Computed values

We ran SevenNet-l3i5 (machine-learned potential) on Cs4HgP2 (R-3m) and found that its volume is 48 Å³/atom.

When Fe substituting for Pt in 1T-PtSe2 (P-3m1) (1 in 9) is calculated with HSE06 (remark: doubtful: it includes the strain energy of another functional's geometry), the substitution energy is 1.1 eV.

We ran PBEsol on tetragonal CaPd2GeSi (I4mm) (remark: without LO-TO splitting) and found that its top optical phonon is 339 cm-1.

We ran HSE06 on the orthorhombic MgSn2Sb2 (100) surface (Cmc21) (t_film = 9.5 Å) (remark: doubtful: this k-mesh is coarse for a metal) and found that its work function is 4.0 eV.

When monoclinic GaAlNSb (Cc) is calculated with r2SCAN+SOC (remark: doubtful: it includes the strain energy of another functional's geometry), the energy of formation is -0.3 eV/atom.

When the tetragonal Sc5PSe4 (100) surface (I4/m) (t_film = 17.0 Å) is calculated with HSE06, the theoretical band gap is 0.0 eV.

We ran BEEF-vdW on the tetragonal BaNiGe (100) surface (P4/nmm) (t_film = 10.3 Å) and found that its density of states within about 0.2 eV of the Fermi level is 0.872 states/eV per atom.

When monoclinic Ni8CuSn2Sb (Cm) is calculated with SOGGA11, the density of states within about 0.4 eV of the Fermi level is 0.835 states/eV per atom.